Calculated properties

With r2SCAN + spin-orbit coupling, we obtain for hole transport in Ag₃Cu₃P₂S₈ in No. 1 a Seebeck coefficient at 600 K and a carrier concentration of 1e+18 cm⁻³ of 620 μV K⁻¹, a Seebeck coefficient at 600 K and a carrier concentration of 1e+19 cm⁻³ of 423 μV K⁻¹, a Seebeck coefficient at 600 K and a carrier concentration of 1e+20 cm⁻³ of 240 μV K⁻¹ and a Seebeck coefficient at 600 K and a carrier concentration of 1e+21 cm⁻³ of 114 μV K⁻¹. Calculations on ordered Mg₀.₂₅Zn₀.₇₅O in No. 8 with r2SCAN yield a (∂Eg/∂T)_V at 300 K of -0.42 meV/K, an electron-phonon zero-point renormalization of the band gap (fixed lattice) of -283 meV and a fixed-lattice el-ph ΔEg(300 K) including ZPR of -356 meV. With r2SCAN, we obtain for Li₇NbO₆ in No. 146 an energy above hull (E_hull) of 39 meV/atom, a cohesive energy (E_coh) of 4.79 eV/atom and a D_calc of 3.08 g/cm³. With r2SCAN+U, we obtain for CaNi₃(CO₃)₄ in No. 155 (T = 300 K) a phonon frequency below which 50% of the heat is carried of 93 cm-1 and a phonon frequency below which 90% of the heat is carried of 208 cm-1.